Simulation summary

crystal  system  theory  remark  specific resistance added to the clean boundary's [fΩ m²]  specific resistance [fΩ m²]  mean electron reflection probability (incident from the (-2 -13 5) grain) [%]  mean electron reflection probability (incident from the (-3 -3 2) grain) [%]  Landauer conductance per area [×10¹⁵ S/m²]
bicrystal of bcc Mo with interstitial O at the asymmetric Σ33 33.6° boundary (-2 -13 5)∥(-3 -3 2)  90 sites prescreened with a machine-learned potential, this one at rank 66 from the most stable, 0.72 solute atoms per square nanometre  PBEsol + Landauer transport  the same calculation in r2SCAN missed its lab check on pure metals' clean boundaries  0.068  0.881  52.9  52.1  0.5960